Calculated properties

amorphous indium-gallium oxide (1:2 In:Ga), Ga atom (bonded to 4 O; to 5 O without the defect; 2.47 Å from the defect) at an O vacancy holding one H (charge -1; as H on metal; the missing O was bonded to 3 Ga; nearest metals Ga at 1.9 Å, Ga at 2.2 Å, Ga at 2.5 Å, Ga at 2.5 Å and Ga at 2.9 Å) / LAK on r2SCAN geometries (remark: such values missed their lab check; a learned potential made the glass; metals trap two of the electrons, and in HSE06 such forms are almost never as stable as charge +1; includes a lasting rearrangement of the glass) / ⁷¹Ga C_Q 29.3 MHz
amorphous gallium-zinc oxide (5:1 Ga:Zn), Ga atom (bonded to 4 O at 1.82 to 1.92 Å), quenched, defect-free, sample ID 5 / r²SCAN (remark: such values missed their lab check; a learned potential made the glass) / ⁷¹Ga C_Q 19.1 MHz / EFG asymmetry parameter η 0.59
amorphous form of Ga₂O₃, Ga atom (bonded to 5 O; 3.61 Å from the defect) at an O vacancy with one H 3.0 Å away (charge -1; as H on metal; the missing O was bonded to 3 Ga; the metals nearest to the vacant site are Ga at 1.0 Å, Ga at 1.8 Å, Ga at 2.5 Å, Ga at 3.0 Å and Ga at 3.2 Å) / r²SCAN (remark: such values missed their lab check; a learned potential made the glass; metals trap two of the electrons; includes a lasting rearrangement of the glass) / ⁷¹Ga C_Q -18.8 MHz / EFG asymmetry parameter η 0.54
amorphous In-Ga-Zn oxide (In:Ga:Zn = 1:4:1), Ga atom (neighbours O at 1.87, 1.93, 2.00, 2.00 and 2.02 Å; nearest metal Ga at 2.77 Å; 2.17 Å from the defect) at an O vacancy (charge +2; the missing O was bonded to 1 In and 2 Ga; nearest metals In at 1.8 Å, Ga at 2.2 Å, Ga at 2.5 Å, In at 3.2 Å and Ga at 3.5 Å) / HSE06 on r2SCAN geometries (remark: such values missed their lab check; a learned potential made the glass; includes a lasting rearrangement of the glass) / ⁷¹Ga C_Q 16.4 MHz / EFG asymmetry parameter η 0.55
amorphous In-Ga oxide (In:Ga = 1:5), Ga atom (bonded to 4 O; 3.96 Å from the defect) at an O vacancy (charge 0; the missing O was bonded to 1 In and 2 Ga; nearest metals Ga at 1.3 Å, Ga at 1.4 Å, In at 2.6 Å, Ga at 3.3 Å and In at 3.7 Å) / HSE06 on r2SCAN geometries (remark: such values missed their lab check; a learned potential made the glass; the sign means little, as η is near 1) / ⁷¹Ga C_Q 16.1 MHz
amorphous gallium-zinc oxide (1:1 Ga:Zn), Ga atom (bonded to 4 O at 1.78 to 1.89 Å), quenched, defect-free, sample ID 8 / HSE06 on r2SCAN geometries (remark: such values missed their lab check; a learned potential made the glass) / ⁷¹Ga C_Q -18.2 MHz
amorphous Ga-Zn oxide (Ga:Zn = 2:1), Ga atom (bonded to 4 O at 1.82 to 1.87 Å), defect-free, quenched sample 7 / r²SCAN (remark: such values missed their lab check; a learned potential made the glass) / ⁷¹Ga C_Q -14.5 MHz / EFG asymmetry parameter η 0.68
amorphous In-Ga-Zn-O (In:Ga:Zn = 3:1:1), Ga atom (bonded to 4 O at 1.81 to 1.94 Å), quenched, defect-free, sample ID 7 / r²SCAN (remark: such values missed their lab check; a learned potential made the glass) / ⁷¹Ga C_Q 26.8 MHz / EFG asymmetry parameter η 0.85
amorphous In-Ga-Zn-O (In:Ga:Zn = 1:3:6), Ga atom (bonded to 4 O; 3.81 Å from the defect) at an O vacancy (charge +2; the missing O was bonded to 1 Ga and 3 Zn; nearest metals Zn at 2.0 Å, Zn at 2.0 Å, Ga at 2.2 Å, Zn at 2.8 Å and Ga at 3.0 Å) / HSE06 on r2SCAN geometries (remark: such values missed their lab check; a learned potential made the glass; includes a lasting rearrangement of the glass) / ⁷¹Ga C_Q 20.0 MHz
amorphous In-Ga-Zn-O (In:Ga:Zn = 2:3:1), Ga atom (bonded to 4 O at 1.85 to 1.95 Å), quenched, defect-free, sample ID 7 / HSE06 on r2SCAN geometries (remark: such values missed their lab check; a learned potential made the glass) / ⁷¹Ga C_Q -26.3 MHz
amorphous indium-gallium oxide (1:1 In:Ga), Ga atom (bonded to 4 O; 3.83 Å from the defect) at an O vacancy (charge 0; the missing O was bonded to 3 Ga; nearest metals Ga at 1.5 Å, Ga at 1.6 Å, Ga at 2.4 Å, In at 3.4 Å and Ga at 3.4 Å) / HSE06 on r2SCAN geometries (remark: such values missed their lab check; a learned potential made the glass) / ⁷¹Ga C_Q 13.9 MHz